{"formula": "Al5As5In2P2", "sg": "R3m", "case": "silicon on the arsenic site (SiAs) (site 1 of 5), site fraction 1/20", "xc": "PET-MAD-S 1.6+D3(BJ) (machine-learned potential)", "substitution energy [eV]": 2.12}
{"formula": "chalcopyrite MgSiP2", "sg": "I-42d", "case": "Sr substituting for Mg, 1 in 10", "xc": "GGA-PBEsol", "substitution energy [eV]": 0.00}